Q: What does PBEsol give for LaInHgTe3 in Cmcm?
A: The calculated band gap is 0.59 eV.

Q: What does HSE06 give for BaLuCuFeO5 in P4mm (ε = +1.5% along [110], all other strain components zero) (remark: not the ground state)?
A: The calculated band gap is 0.00 eV.